MgNpRuO₆ (space group P1̄)
functional: DFT-r2SCAN
maximum local magnetic moment: 1.03 μB
magnetization: 0.00 T